K3YCl6 [R-3] by DFT (r2SCAN) -> unit cell dimension a 7.813 angstrom, c-axis length 18.57 angstrom
monoclinic Ag-Al compound Ag$_{4}$Al$_{3}$ [Cm] by hybrid DFT (HSE06) -> cell volume per atom 17 Å³/atom
orthorhombic Yb-Cu-Al compound YbCu$_{4}$Al$_{8}$ [Immm], neutral antisite Cu on the Al sublattice ($\mathrm{Cu_{Al}}$) (14-fold site), vs. pure elements, 26 atoms/cell by hybrid DFT (HSE06) (remark: doubtful: it includes the strain energy of another functional's geometry) -> formation energy -0.2 eV
orthorhombic La-Pt compound LaPt [Cmcm], neutral vacant La site ($\mathrm{Va_{La}}$), lanthanum-rich, 24 atoms/cell by OFR2 (remark: doubtful: it includes the strain energy of another functional's geometry) -> formation energy 3.6 eV
rhombohedral Mg-Ga compound Mg$_{2}$Ga [R32] by HSE12 -> density of electronic states g(E) within roughly 0.2 eV on either side of the Fermi level 0.295 states/eV per atom
trigonal Hf-Ta-V compound HfTaV [P3m1] by DFT (r2SCAN) (remark: doubtful) -> cell volume per atom 18 Å³/atom
Al6PAsSb4 [P1], C substituting for P, 1 in 4 by hybrid DFT (HSE06) (remark: doubtful: the k-mesh, or the interpolation on it, may be too coarse) -> calculated widest band gap in the vicinity of the Fermi level 1.155 eV
infinite-layer SrCuO$_{2}$ [P4/mmm], W at the Cu position ($\mathrm{W_{Cu}}$), on 1 of 8 sublattice sites by HISS -> density of electronic states g(E) within roughly 0.4 eV on either side of the Fermi level 0.101 states/eV per atom
tetragonal Ba$_{2}$Ca$_{2}$As$_{2}$O [I4/mmm], Te at the As position ($\mathrm{Te_{As}}$), on 1 of 10 sublattice sites by optB88-vdW (remark: doubtful: it includes the strain energy of another functional's geometry) -> ΔE$_{sub}$ -0.3 eV
monoclinic magnesium mercury oxide MgHgO$_{2}$ [C2/c] by DFT (PBEsol) -> wavenumber of the lowest-lying optical phonon at the Brillouin zone centre (negative if imaginary) 44.52 1/cm
Sc5CNCl7 [P1], close pair by DFT (r2SCAN) -> unit cell dimension a 7.087 angstrom, lattice parameter b 9.121 angstrom, c-axis length 9.512 angstrom, shortest N···N pair distance d$_{min}$ 2.716 angstrom
tetragonal Mg-La-Pt compound MgLaPt [P4/nmm], (100)-oriented surface, 4.2 Å thick film by DFT (r2SCAN) -> electron work function 2.3 eV
hexagonal calcium zinc silicide CaZnSi [P6$_{3}$/mmc], neutral vacant Zn site ($\mathrm{Va_{Zn}}$), vs. pure elements, 24 atoms/cell by PET-OMAD-S (machine-learned potential) -> formation energy 1.7 eV
8H-carborundum, Pd at the Si position ($\mathrm{Pd_{Si}}$) (site 1 of 4), Pd doping level: 3.12% by hybrid DFT (HSE06) (remark: doubtful: a hybrid seldom loses a moment, so this one has probably kept a false state from its start) -> calculated widest band gap in the vicinity of the Fermi level 0.747 eV, total spin moment per cell 0.000 μ_B, maximum spin magnetic moment on a single atom 0.000 μ_B [experiment: undoped SiC (8H, P63mc): band gap = 2.86 eV (indirect, exciton gap)]
tetragonal Nb-Cu compound Nb$_{3}$Cu$_{2}$ [I4/mmm], (110)-oriented surface, 9.2 Å thick film by DFT (r2SCAN) -> average nearest-neighbor distance ⟨d$_{NN}$⟩ 2.642 angstrom, height difference between the highest and lowest nuclei in the film 6.966 angstrom, minimum interatomic distance 2.571 angstrom
tetragonal Ta-Mn-Fe compound Ta$_{2}$MnFe [P4/mmm], (110)-oriented surface, 6.4 Å thick film by DFT (r2SCAN) -> average nearest-neighbor distance ⟨d$_{NN}$⟩ 2.602 angstrom, height difference between the highest and lowest nuclei in the film 4.384 angstrom, minimum interatomic distance 2.519 angstrom
tetragonal Mg-In compound Mg$_{8}$In [I4/mmm] by DFT (PBEsol) -> density of electronic states g(E) within roughly 0.4 eV on either side of the Fermi level 0.399 states/eV per atom
tetragonal Ca-La-Y-Ag compound CaLaYAg [P4mm], (110)-oriented surface, 7.7 Å thick film by GAM -> density of electronic states g(E) within roughly 0.2 eV on either side of the Fermi level 1.375 states/eV per atom
Ir-Sn compound IrSn$_{2}$, (311) slab, roughly 8 Å in thickness, outermost Sn sites occupied by Ge by DFT (PBEsol) -> average nearest-neighbor distance ⟨d$_{NN}$⟩ 2.511 angstrom, thickness between the outermost atoms 5.947 angstrom, nearest-neighbour distance from a substitution site to the rest of the slab 2.362 angstrom
monoclinic Sr-Rh-Ag compound Sr$_{4}$RhAg [C2/c], (001)-oriented surface, 11.5 Å thick film by hybrid DFT (HSE06) -> density of electronic states g(E) within roughly 0.2 eV on either side of the Fermi level 0.607 states/eV per atom
ScZr2Ni2 [P4/mbm] by DFT (r2SCAN) -> density of electronic states g(E) within roughly 0.2 eV on either side of the Fermi level 0.932 states/eV per atom
orthorhombic Zr-Pd-Cu compound ZrPd$_{2}$Cu [Pmmn], (100)-oriented surface, 9.1 Å thick film by DFT (PBEsol) -> density of electronic states g(E) within roughly 0.2 eV on either side of the Fermi level 0.554 states/eV per atom
A15 Ta$_{3}$Sn, Hf at the Ta position ($\mathrm{Hf_{Ta}}$), on 1 of 24 sublattice sites by HISS -> density of electronic states g(E) within roughly 0.4 eV on either side of the Fermi level 0.714 states/eV per atom
triclinic tantalum niobium titanium carbide Ta$_{3}$Nb$_{2}$TiC$_{6}$ [P-1] by DFT (PBEsol) -> density of electronic states g(E) within roughly 0.4 eV on either side of the Fermi level 0.333 states/eV per atom